DFT results

Hf2 N3 Ti2 (C2/m) | r2SCAN meta-GGA | energy released on reaction with solid Cu 0.09 eV per Cu atom | first-step copper uptake by weight of starting material 30.0 %
hexagonal Ru(10-10)/trigonal B2O3(01-11) | r2SCAN+rVV10 with HSE06 band edges (remark: this method failed a lab check: a barrier's change between two metals on one substrate) | n-type Schottky barrier 3.31 eV | p-type Schottky barrier 5.20 eV
Au on Si(110) | r2SCAN meta-GGA | interfacial energy γ 0.479 J m⁻²
film of rhombohedral Ni3C(01-12) on trigonal Ag2BaS2(0001) | r2SCAN+rVV10 (remark: this method failed a lab check: work of separation) | ideal work of separation 2.25 J m⁻²
Pm-3m ScAl3(100) on P42/nmc HfO2(001) | r2SCAN+rVV10 | minimum distance across the interface d_min 1.81 Å | potential step due to the interface dipole 0.138 eV
Mg3Ga2Se6 (C2) | r2SCAN meta-GGA | magnetic moment per atom 0.00 μ_B/atom
LaScO3(100) (orthorhombic perovskite structure)/Mg(0001) interface | r2SCAN+rVV10 with HSE06 band edges | n-type Schottky barrier 1.50 eV
As1 Pd6 (P4/mmm) | r2SCAN meta-GGA | crystallographic density D_x 10.82 g cm⁻³ | E_compound − E_competing phases 9 meV per atom | cohesive energy E_c 4.14 eV atom⁻¹ | N(E_F) 0.57 per eV per atom
pyrochlore Bi2Ir2O7(110)/cubic InAs(110) | r2SCAN+rVV10 with HSE06 band edges (remark: this method failed a lab check: a barrier's change between two metals on one substrate) | n-type Schottky barrier -0.457 eV | p-type Schottky barrier 0.748 eV
film of cubic ScPd3(100) on cubic PbSe(100) | r2SCAN+rVV10 (remark: this method failed a lab check: work of separation) | ideal work of separation 1.64 J m⁻²
film of tetragonal Nb4O5(100) on hexagonal HfB2(0001), lattice match 2 | r2SCAN+rVV10 | ideal work of separation 4.47 J m⁻² | minimum distance across the interface d_min 2.18 Å | work function difference (Nb4O5 minus HfB2) -1.94 eV
film of tetragonal MgF2(101) on rutile CoF2(101) | r2SCAN+rVV10 | ideal work of separation 1.85 J m⁻² | minimum distance across the interface d_min 1.98 Å | potential step due to the interface dipole -0.0975 eV